formula & space group & functional & remark & ω_max(Γ) [1/cm] \\
\hline
CdLa2NiO6 & #148 & CHGNet 0.3.0 (machine-learned potential) & without LO-TO splitting & 653 \\
Cs3NaSe4 & Immm & PBEsol & without LO-TO splitting & 270 \\
Hg2Pb2SeTe3 & #25 & PET-MAD-S 1.6 (machine-learned potential) & without LO-TO splitting & 107 \\
AgCa2 & #62 & PET-OMAD-S (machine-learned potential) & without LO-TO splitting & 166 \\
C6H8Cl2N2Ni & #13 & rVV10 & without LO-TO splitting & 3233 \\
FrLi3S2 & #164 & PBEsol & without LO-TO splitting & 666 \\
HSScSe & #36 & rev-vdW-DF2 & without LO-TO splitting & 2254 \\
C8HfSi3W4 & #156 & SevenNet-0 (machine-learned potential) & without LO-TO splitting & 831 \\
Fe3Ta2Zr & #123 & PBEsol & without LO-TO splitting & 227 \\
CuIn4 & #229 & HSE06 & without LO-TO splitting & 188 \\
FeTa2Ga2 & P4/mbm & PET-OMat-S (machine-learned potential) & without LO-TO splitting & 303 \\
PbSi6C3Ge4 & Cm & SevenNet-0 (machine-learned potential) & without LO-TO splitting & 694 \\
C4GaHgN4S4 & #82 & MACE-MPA-0 (machine-learned potential) & doubtful: it relaxed to a cell whose proportions differ from the given one's by over 8%; without LO-TO splitting & 2170 \\
CoCuMoRh & #216 & MACE-MPA-0 (machine-learned potential) & not the ground state; without LO-TO splitting & 195 \\
ErMgNi4 & #216 & PET-OMat-S (machine-learned potential) & without LO-TO splitting & 310 \\
PSe2Sn & #11 & SevenNet-l3i5 (machine-learned potential) & without LO-TO splitting & 377 \\